First-principles data

r2SCAN+rVV10 gives tricarbonyl(1,3-cyclohexadiene)ruthenium adsorbed on a full inhibitor layer of bis(dimethylamino)dimethylsilane (bound by SiMe2(NMe2)2 → SiC6H17N2* + ½ H2; 1.9 per nm²), less one molecule per cell, on Ru (0001), bare (1.57 nm² periodic slab model) a shortest carbon–ruthenium distance, from the molecule to the surface of 2.02 Å, a Ru height of the precursor above the pristine layer's top heavy atom of -2.4 Å and a net charge of the adsorbed molecule by Bader charge analysis of -1.83 e.